HSE06 gives the (010) surface of In2AlAs2Sb (Imm2) (6.5 Å film) an electron affinity of 4.57 eV.